Computed values

As dangling bond (backed by one Al, one Ga and one In) with added F near the interface of Al2O3 on As-terminated In0.5Ga0.5As(001), 0.8 Å into In0.5Ga0.5As from its As-terminated (001) underside, which forms interface 2 with Al2O3 by TASK (remark: one site in one model; a lower structure may be missing; the passivant doesn't stay bonded at the defect; the defect moves or rebonds away from this site; the same calculation in HSE06 missed its lab check) => energy of the -1/-2 transition level relative to the valence-band edge of In0.5Ga0.5As 0.34 eV